Computed values

With r²SCAN, we obtain for CaSn₂O₅ in P-1 a high-frequency dielectric constant ε_∞ of 3.89, an ionic contribution to the dielectric constant of 10.6, a real part of the refractive index of 1.97, a refractive index anisotropy (Δn) of 0.053, an optical reflectivity at photon energies below E_g of 0.107 and an electronic contribution to the polarizability of 12.3 Å³ per formula unit.

Calculations on Mg3ZnSe4 in P-43m with r2SCAN and r2SCAN+rVV10 yield a high-frequency dielectric constant ε_∞ of 4.70, an ionic contribution to the dielectric constant of 2.58, a real part of the refractive index of 2.17, a refractive index anisotropy (Δn) of 0.000, an optical reflectivity at photon energies below E_g of 0.136 and an electronic contribution to the polarizability of 26.5 Å³ per formula unit.

With r²SCAN, we obtain for Rb₂Be₂Si₂O₇ in Pnn2 a high-frequency dielectric constant ε_∞ of 2.40, an ionic contribution to the dielectric constant of 3.46, a real part of the refractive index of 1.55, a refractive index anisotropy (Δn) of 0.016, an optical reflectivity at photon energies below E_g of 0.046 and an electronic contribution to the polarizability of 14.5 Å³ per formula unit.

Calculations on BaCoOS in Cmcm with r2SCAN and HSE06 yield a high-frequency dielectric constant ε_∞ of 5.05, an ionic contribution to the dielectric constant of 8.86, a real part of the refractive index of 2.25, a refractive index anisotropy (Δn) of 0.121, an optical reflectivity at photon energies below E_g of 0.147 and an electronic contribution to the polarizability of 10.5 Å³ per formula unit.

With r²SCAN, we obtain for SrPO3F in P21/c a high-frequency dielectric constant ε_∞ of 2.51, an ionic contribution to the dielectric constant of 4.68, a real part of the refractive index of 1.58, a refractive index anisotropy (Δn) of 0.049, an optical reflectivity at photon energies below E_g of 0.051 and an electronic contribution to the polarizability of 6.53 Å³ per formula unit.

With HSE06, we obtain for SrVO3 in I4/mcm a high-frequency dielectric constant ε_∞ of 5.85, a real part of the refractive index of 2.42, a refractive index anisotropy (Δn) of 0.087, an optical reflectivity at photon energies below E_g of 0.172 and an electronic contribution to the polarizability of 8.47 Å³ per formula unit.

Calculations on YCuF₆ in R-3 with HSE06 yield a high-frequency dielectric constant ε_∞ of 2.58, a real part of the refractive index of 1.61, a refractive index anisotropy (Δn) of 0.035, an optical reflectivity at photon energies below E_g of 0.054 and an electronic contribution to the polarizability of 9.07 Å³ per formula unit.

With r2SCAN and r2SCAN+rVV10, we obtain for BiSb₃Te₆ in R-3m a high-frequency dielectric constant ε_∞ of 33.2, an ionic contribution to the dielectric constant of 96.5, a real part of the refractive index of 5.77, a refractive index anisotropy (Δn) of 1.412, an optical reflectivity at photon energies below E_g of 0.496 and an electronic contribution to the polarizability of 73.0 Å³ per formula unit.

With HSE06, we obtain for Ba₃MnTa₂O₉ in P-3m1 a high-frequency dielectric constant ε_∞ of 4.25, a real part of the refractive index of 2.06, a refractive index anisotropy (Δn) of 0.018, an optical reflectivity at photon energies below E_g of 0.120 and an electronic contribution to the polarizability of 26.2 Å³ per formula unit.

With r²SCAN, we obtain for Mg₂TaN₃ in C2/c a high-frequency dielectric constant ε_∞ of 5.58, an ionic contribution to the dielectric constant of 16.4, a real part of the refractive index of 2.36, a refractive index anisotropy (Δn) of 0.361, an optical reflectivity at photon energies below E_g of 0.164 and an electronic contribution to the polarizability of 10.6 Å³ per formula unit.

Calculations on CrTiSnO₆ in P4₂nm with r2SCAN+U and HSE06 (remark: has imaginary modes) yield a high-frequency dielectric constant ε_∞ of 6.04, a real part of the refractive index of 2.46, a refractive index anisotropy (Δn) of 0.007, an optical reflectivity at photon energies below E_g of 0.178, an electronic contribution to the polarizability of 14.4 Å³ per formula unit and a maximum polar-mode LO frequency ω_LO of 822 cm^-1.

Calculations on YCuSnS3 in P21/m with HSE06 yield a high-frequency dielectric constant ε_∞ of 7.47, a real part of the refractive index of 2.73, a refractive index anisotropy (Δn) of 0.101, an optical reflectivity at photon energies below E_g of 0.216 and an electronic contribution to the polarizability of 21.6 Å³ per formula unit.

Calculations on Ti₂VO₆ in Pnnm with r2SCAN+U and HSE06 yield a high-frequency dielectric constant ε_∞ of 5.67, an ionic contribution to the dielectric constant of 155, a real part of the refractive index of 2.38, a refractive index anisotropy (Δn) of 0.268, an optical reflectivity at photon energies below E_g of 0.167 and an electronic contribution to the polarizability of 14.2 Å³ per formula unit.

Calculations on La₂Mo₂O₉ in P1 with r²SCAN yield a high-frequency dielectric constant ε_∞ of 4.37, an ionic contribution to the dielectric constant of 18.0, a real part of the refractive index of 2.09, a refractive index anisotropy (Δn) of 0.110, an optical reflectivity at photon energies below E_g of 0.124 and an electronic contribution to the polarizability of 23.4 Å³ per formula unit.

With r2SCAN and r2SCAN+rVV10, we obtain for Ge₂OF₄ in Cc a high-frequency dielectric constant ε_∞ of 2.40, an ionic contribution to the dielectric constant of 3.78, a real part of the refractive index of 1.55, a refractive index anisotropy (Δn) of 0.043, an optical reflectivity at photon energies below E_g of 0.046 and an electronic contribution to the polarizability of 8.67 Å³ per formula unit.

With r²SCAN, we obtain for hexagonal perovskite RbMgH₃ in P6₃/mmc a high-frequency dielectric constant ε_∞ of 3.29, an ionic contribution to the dielectric constant of 4.63, a real part of the refractive index of 1.81, a refractive index anisotropy (Δn) of 0.006, an optical reflectivity at photon energies below E_g of 0.084 and an electronic contribution to the polarizability of 7.37 Å³ per formula unit.

With r2SCAN and r2SCAN+rVV10, we obtain for ScSiTe₃ in P-31m a high-frequency dielectric constant ε_∞ of 9.35, an ionic contribution to the dielectric constant of 3.37, a real part of the refractive index of 3.06, a refractive index anisotropy (Δn) of 0.684, an optical reflectivity at photon energies below E_g of 0.257 and an electronic contribution to the polarizability of 26.9 Å³ per formula unit.

Calculations on orthorhombic CaSnO₃ with r²SCAN yield a high-frequency dielectric constant ε_∞ of 3.94, an ionic contribution to the dielectric constant of 12.3, a real part of the refractive index of 1.98, a refractive index anisotropy (Δn) of 0.011, an optical reflectivity at photon energies below E_g of 0.109 and an electronic contribution to the polarizability of 7.30 Å³ per formula unit.

Calculations on Mn₃TeO₆ in R-3 with r2SCAN+U and HSE06 yield a high-frequency dielectric constant ε_∞ of 3.76, an ionic contribution to the dielectric constant of 7.83, a real part of the refractive index of 1.94, a refractive index anisotropy (Δn) of 0.011, an optical reflectivity at photon energies below E_g of 0.102 and an electronic contribution to the polarizability of 14.0 Å³ per formula unit.

With HSE06, we obtain for CoBr₂ in P-3m1 a high-frequency dielectric constant ε_∞ of 4.05, a real part of the refractive index of 2.01, a refractive index anisotropy (Δn) of 0.208, an optical reflectivity at photon energies below E_g of 0.113 and an electronic contribution to the polarizability of 8.91 Å³ per formula unit.

With HSE06, we obtain for CoTiTeO6 in P-31c a high-frequency dielectric constant ε_∞ of 4.45, a real part of the refractive index of 2.11, a refractive index anisotropy (Δn) of 0.279, an optical reflectivity at photon energies below E_g of 0.127 and an electronic contribution to the polarizability of 12.8 Å³ per formula unit.

With r2SCAN+U and HSE06, we obtain for AlVO3 in P-1 a high-frequency dielectric constant ε_∞ of 4.21, an ionic contribution to the dielectric constant of 11.7, a real part of the refractive index of 2.05, a refractive index anisotropy (Δn) of 0.130, an optical reflectivity at photon energies below E_g of 0.119 and an electronic contribution to the polarizability of 5.76 Å³ per formula unit.

With r²SCAN, we obtain for Rb₃GaO₃ in C2/m a high-frequency dielectric constant ε_∞ of 2.91, an ionic contribution to the dielectric constant of 6.01, a real part of the refractive index of 1.70, a refractive index anisotropy (Δn) of 0.066, an optical reflectivity at photon energies below E_g of 0.068 and an electronic contribution to the polarizability of 13.0 Å³ per formula unit.

Calculations on MgPt(BO₃)₂ in R-3 with HSE06 yield a high-frequency dielectric constant ε_∞ of 4.03, a real part of the refractive index of 2.01, a refractive index anisotropy (Δn) of 0.278, an optical reflectivity at photon energies below E_g of 0.112 and an electronic contribution to the polarizability of 11.1 Å³ per formula unit.

With HSE06, we obtain for Ge3Te2Se in P-3m1 a high-frequency dielectric constant ε_∞ of 55.8, a real part of the refractive index of 7.47, a refractive index anisotropy (Δn) of 0.143, an optical reflectivity at photon energies below E_g of 0.584 and an electronic contribution to the polarizability of 33.4 Å³ per formula unit.

Calculations on BaYCuFeO₅ in P4mm with HSE06 yield a high-frequency dielectric constant ε_∞ of 4.72, a real part of the refractive index of 2.17, a refractive index anisotropy (Δn) of 0.146, an optical reflectivity at photon energies below E_g of 0.137 and an electronic contribution to the polarizability of 15.3 Å³ per formula unit.

With HSE06, we obtain for La₂Cu(SeO₃)₄ in P2₁/c a high-frequency dielectric constant ε_∞ of 3.27, a real part of the refractive index of 1.81, a refractive index anisotropy (Δn) of 0.098, an optical reflectivity at photon energies below E_g of 0.083 and an electronic contribution to the polarizability of 30.8 Å³ per formula unit.

Calculations on LiGaBr3 in P21/m with HSE06 yield a high-frequency dielectric constant ε_∞ of 3.53, a real part of the refractive index of 1.88, a refractive index anisotropy (Δn) of 0.031, an optical reflectivity at photon energies below E_g of 0.093 and an electronic contribution to the polarizability of 14.4 Å³ per formula unit.

With HSE06, we obtain for infinite-layer CaCuO₂ a high-frequency dielectric constant ε_∞ of 4.93, a real part of the refractive index of 2.22, a refractive index anisotropy (Δn) of 0.434, an optical reflectivity at photon energies below E_g of 0.144 and an electronic contribution to the polarizability of 6.30 Å³ per formula unit.

Calculations on C₁₈H₆Ca₃O₁₂ in R-3 with r2SCAN and r2SCAN+rVV10 yield a high-frequency dielectric constant ε_∞ of 2.90, an ionic contribution to the dielectric constant of 2.20, a real part of the refractive index of 1.70, a refractive index anisotropy (Δn) of 0.357, an optical reflectivity at photon energies below E_g of 0.068 and an electronic contribution to the polarizability of 40.6 Å³ per formula unit.

Calculations on alpha-SrCr₂O₄ with HSE06 yield a high-frequency dielectric constant ε_∞ of 3.94, a real part of the refractive index of 1.98, a refractive index anisotropy (Δn) of 0.190, an optical reflectivity at photon energies below E_g of 0.109 and an electronic contribution to the polarizability of 10.4 Å³ per formula unit.

Calculations on SnNTe in P2₁/c with r2SCAN and r2SCAN+rVV10 (remark: has imaginary modes) yield a high-frequency dielectric constant ε_∞ of 21.7, a real part of the refractive index of 4.66, a refractive index anisotropy (Δn) of 3.653, an optical reflectivity at photon energies below E_g of 0.418, an electronic contribution to the polarizability of 20.1 Å³ per formula unit and a maximum polar-mode LO frequency ω_LO of 163 cm^-1.